crystal & space group & functional & formation energy [eV atom⁻¹] \\
\hline
ZnLaO₂ & P3̄m1, #164 & DFT (r2SCAN) & -2.56 \\